Formula & Symmetry & Case & Functional & Remark & Highest stable charge state [e] & Lowest stable defect charge state [e] \\
\hline
CuAu-ordered AlGaAs$_2$ & P$\bar{4}$m2 & magnesium dopant on an aluminum site, ordered alloy & HSE06 hybrid DFT & not checked against measurements & 0.00 & -1 \\